Computed values

GaPbIO6 (P312), +1% biaxial strain in the (0001) plane
functional: GGA-PBEsol
strain energy per atom: 2.143 meV atom⁻¹
half-trace of the in-plane stress tensor (compression negative): 2.461 GPa

ZrTi2Pt3Si3 (P3m1), +1% biaxial strain in the (0001) plane
functional: SCAN+rVV10
strain energy per atom: 3.353 meV atom⁻¹
half-trace of the in-plane stress tensor (compression negative): 3.188 GPa

orthorhombic yttrium sulfofluoride (Pnma, no. 62), -3% biaxial strain in (001), no Poisson relaxation
functional: PET-MAD-S 1.6 (machine-learned potential)
strain energy per atom: 16.02 meV atom⁻¹
half-trace of the in-plane stress tensor (compression negative): -4.449 GPa

orthorhombic LiTlCl2 (Cmcm, no. 63), (010) plane strained biaxially by +1.5%
functional: CHGNet 0.3.0 (machine-learned potential)
strain energy per atom: 0.520 meV atom⁻¹
half-trace of the in-plane stress tensor (compression negative): 0.190 GPa

TiAg3 (P63/mmc), +1% biaxial strain in the (0001) plane
functional: r2SCAN meta-GGA
remark: doubtful
strain energy per atom: 2.220 meV atom⁻¹
half-trace of the in-plane stress tensor (compression negative): 1.940 GPa

monoclinic ordered HfS1.5Se0.5 (Pm, no. 6), -2.25% biaxial strain in (100), no Poisson relaxation
functional: r2SCAN+D3(BJ)
strain energy per atom: 13.13 meV atom⁻¹
half-trace of the in-plane stress tensor (compression negative): -4.231 GPa

monoclinic Zn5S2SeTe2 (Cm, no. 8), (001) plane strained biaxially by -1%
functional: Stillinger-Weber (force field)
strain energy per atom: 2.035 meV atom⁻¹
half-trace of the in-plane stress tensor (compression negative): -1.387 GPa

tetragonal Pb4SSe2Te (P4/mmm, no. 123), (001) plane strained biaxially by -1%
functional: DFT-LDA
strain energy per atom: 2.896 meV atom⁻¹
half-trace of the in-plane stress tensor (compression negative): -1.722 GPa

rock-salt SrO (Fm-3m), -0.8% uniaxial strain along [111]
functional: GGA-PBEsol
strain energy per atom: 0.511 meV atom⁻¹
tension-positive uniaxial stress: -1.079 GPa

trigonal Hf2CN4 (P-3m1, no. 164), +2% strain along [0001], no Poisson relaxation
functional: vdW-DF-cx
strain energy per atom: 5.093 meV atom⁻¹
tension-positive uniaxial stress: 6.537 GPa

AgCu2I4 (P-42m), -1.2% biaxial strain in the (001) plane
functional: PET-MAD-S 1.6 (machine-learned potential)
strain energy per atom: 0.672 meV atom⁻¹
half-trace of the in-plane stress tensor (compression negative): -0.223 GPa

trigonal InGa5Bi6 (P3m1, no. 156), (0001) plane strained biaxially by -1%
functional: r2SCAN meta-GGA
strain energy per atom: 1.863 meV atom⁻¹
half-trace of the in-plane stress tensor (compression negative): -0.888 GPa

zinc-blende CdSe (F-43m), -3% biaxial strain in the (110) plane
functional: GGA-PBEsol
strain energy per atom: 11.90 meV atom⁻¹
half-trace of the in-plane stress tensor (compression negative): -2.227 GPa

orthorhombic lanthanum gallium oxide (Pnma, no. 62), (001) plane strained biaxially by -0.75%
functional: CHGNet 0.3.0+D3(BJ) (machine-learned potential)
strain energy per atom: 0.955 meV atom⁻¹
half-trace of the in-plane stress tensor (compression negative): -1.691 GPa

NaLa2TaO6 (P21/c), -2.4% biaxial strain in the (010) plane
functional: GGA-PBEsol
strain energy per atom: 8.521 meV atom⁻¹
half-trace of the in-plane stress tensor (compression negative): -4.313 GPa

rhombohedral B5P3Sb2 (R3m, no. 160), (0001) plane strained biaxially by +3%
functional: GGA-PBEsol
strain energy per atom: 25.02 meV atom⁻¹
half-trace of the in-plane stress tensor (compression negative): 9.013 GPa